DFT results

Calculations on Ga3Ni4SnSr2 (P-4m2) with r2SCAN meta-GGA yield a field gradient Vzz (Sr) of 1.17 ×10²¹ V/m², a field gradient's asymmetry (Sr) of 0.25, a quadrupole coupling size (Sr) of 8.59 MHz, a highest NQR line (Sr) of 1.43 MHz, a field gradient Vzz (Sn) of -10.4 ×10²¹ V/m² and a field gradient's asymmetry (Sn) of 0.00.
Calculations on CCa2Co2P2 (C2/m) with r2SCAN meta-GGA yield a field gradient Vzz (Ca) of -1.13 ×10²¹ V/m², a field gradient's asymmetry (Ca) of 0.99, a quadrupole coupling size (Ca) of 1.12 MHz, a highest NQR line (Ca) of 0.214 MHz, a field gradient Vzz (Co) of 3.20 ×10²¹ V/m² and a field gradient's asymmetry (Co) of 0.03.